DFT results

Sn6AuTi10 (P-31m, trigonal)
functional: r²SCAN
enthalpy of formation: -0.39 eV atom⁻¹

C12H8N2O4S2 (C2/c, monoclinic)
functional: r2SCAN+rVV10
enthalpy of formation: -0.04 eV atom⁻¹